DFT results

* rocksalt InN(001) surface, film thickness 11.6 Å: WC (remark: doubtful: it includes the strain energy of another functional's geometry) specific surface energy 0.93 J/m^2
* triclinic Hf2ZrPtS8 in P-1: PET-OMat-S+D3(BJ) (machine-learned potential) ΔHf -1.32 eV/atom
* dhcp Al(0001) surface in P6_3/mmc, film thickness 6.9 Å: PBE+D3 work function φ 3.90 eV [observed: Al (fcc, Fm-3m): work function 4.08 eV]
* tetragonal ThIr2Si2 in P4/nmm: PBEsol electronic DOS in a window of about ±0.4 eV centered on the Fermi energy 0.513 states/eV per atom
* mawbyite (H2PbFe2As2O10), Pt substitutional on Fe, dopant: Pt, 25%: HSE06 (remark: not the ground state) calculated gap between the highest occupied and lowest unoccupied levels 0.000 eV, net spin magnetization integrated over the cell 14 Bohr magnetons, highest spin moment of any atom 3.987 Bohr magnetons
* rhombohedral Ga4AlP5 in R3m: r2SCAN calculated lowest direct band-gap energy E_dir 2.183 eV
* rhombohedral Al4PAs2Sb in R3m, Si substitutional on Sb, substitution level 1/4: PBE (remark: doubtful: the moment doesn't fit the electron count, so bands are partly filled on this k-mesh) net spin magnetization integrated over the cell 0.556 Bohr magnetons, highest spin moment of any atom 0.125 Bohr magnetons
* tetragonal RbZn4As3 in P4/mmm, Te substitutional on As (8-fold site), substitution level 1/12: SevenNet-0+D3(BJ) (machine-learned potential) ΔE_sub 0.14 eV
* NiAg, (110) surface slab, ~8 Å thick, outermost Ag replaced by Au: PBE work function φ 5.11 eV
* monoclinic TiGeSi2O8 in C2: PBEsol+U orientationally averaged effective hole mass (harmonic average) 2.574 mₑ
* monoclinic In2Ga3As5 in Cm: r2SCAN minimum distance between any two atoms 2.448 Å
* orthorhombic K3AuGe4(100) surface in Pmmn, film thickness 16.4 Å: r2SCAN VBM depth below vacuum 3.06 eV
* austenite (Fe), (001) facet, film thickness 3.5 Å: MEAM (force field) (remark: not the ground state) specific surface energy 2.30 J/m^2 [observed: Fe (γ, Fm-3m): mean surface energy 2.1 J/m² (polycrystal)]
* tetragonal MoWS6 in P4cc: rev-vdW-DF2 average volume per atom 24.0 Å3/atom
* monoclinic Sn2SiGe3(010) surface in Cm, 8.4 Å slab, dangling bonds saturated with H: SevenNet-l3i5 (machine-learned potential) surface energy referenced to the bulk and molecular H2 0.533 J/m^2
* monoclinic MoCrSi2(001) surface in P2_1, film thickness 14.1 Å: r2SCAN electronic DOS in a window of about ±0.2 eV centered on the Fermi energy 0.767 states/eV per atom
* delafossite LaCuO2 in R-3m, (11-20) surface, 3.9 Å film: LDA VBM depth below vacuum 4.50 eV
* monoclinic Ta3Nb4VC5N3 in Cm: r²SCAN+SOC (remark: doubtful: it includes the strain energy of another functional's geometry) mixing enthalpy with respect to Cm Ta3Nb4VN8 and Cm Ta3Nb4VC8 -14.14 meV atom⁻¹
* orthorhombic MgCd2Zn2Te5(010) surface in Imm2, film thickness 6.7 Å: PBEsol CBM depth below vacuum 3.69 eV
* rocksalt HfN: PW91 electronic DOS in a window of about ±0.4 eV centered on the Fermi energy 0.300 states/eV per atom
* HfZrBr4Cl4 in P2: PET-MAD-S 1.6+D3(BJ) (machine-learned potential) average volume per atom 29.9 Å3/atom
* monoclinic Ru2CuAl6(100) surface in C2/m, film thickness 12.5 Å: r2SCAN electronic DOS in a window of about ±0.2 eV centered on the Fermi energy 0.358 states/eV per atom
* orthorhombic LaGaO3 in Imma, neutral La-site vacancy, supercell of 30 atoms: PBEsol mean outward displacement of first-shell atoms from the defect site 0.243 Å, maximum host-atom displacement 0.261 Å
* tetragonal FeNi2(110) surface in I4/mmm, film thickness 5.3 Å: SevenNet-l3i5 (machine-learned potential) specific surface energy 2.07 J/m^2
* tetragonal CuSnP2(110) surface in I-42d, film thickness 5.9 Å: PBE mean nearest-neighbor separation 2.309 Å, vertical distance between the film's topmost and bottommost nuclei 4.505 Å, minimum distance between any two atoms 2.221 Å
* Hf3TiN4 in Cm: PBE average volume per atom 11.3 Å3/atom
* monoclinic Bi4S3Se3 in Pm, 2D sheet, 2-layer stack: LDA (remark: doubtful) VBM depth below vacuum 5.57 eV
* CdZn4Te5 in I-4m2: PET-OMAD-S (machine-learned potential) average volume per atom 29.2 Å3/atom
* Zr3Si2 in P4/mbm, (100) surface, 3.6 Å film: LDA electronic DOS in a window of about ±0.2 eV centered on the Fermi energy 1.242 states/eV per atom
* cubic RuGe(110) surface in Pm-3m, film thickness 6.4 Å: PBEsol mean nearest-neighbor separation 2.544 Å, vertical distance between the film's topmost and bottommost nuclei 4.409 Å, minimum distance between any two atoms 2.486 Å
* rocksalt EuS, Sb substitutional on S, dopant: Sb, 6.25%: PBE a-axis lattice constant 5.887 Å, average nearest-neighbor distance at the 6-coordinate dopant site 3.044 Å, lattice volume change on a per-atom basis 2.674 %
* tetragonal SnSi3 in P-4m2, As substitutional on Sn, substitution level 1/8: MACE-MPA-0 (machine-learned potential) ΔE_sub -0.19 eV